At the r2SCAN level, AuNi₄Nb (F4̄3m) shows a N(EF) of 0.60 per eV per atom.
According to r2SCAN+U, PdNiY₂O₆ (P2₁/c) has a mean Ni spin moment together with the spin it induces in its surroundings of 2 μB.
According to r2SCAN, L21 AlHfCu₂ has a stiffness matrix element C11 of 198 GPa, a stiffness matrix element C12 of 124 GPa and a stiffness matrix element C44 of 80.4 GPa.
At the r2SCAN with spin–orbit coupling level, shandite SnInCo₃S₂ shows a valence-band spin splitting of 0.00 meV, a coefficient α of the SOC-induced valence-band spin splitting of 0.00 eV Å, a spin splitting ΔCB of 0.00 meV and a spin-splitting coefficient αCB of 0.00 eV Å.